Simulation summary

crystal; symmetry; case; functional; ionization energy [eV]
GeSi31; I-43m; (100) surface; r2SCAN; 4.81
Mg26FeO27; Fm-3m; (110) surface; r2SCAN; 2.26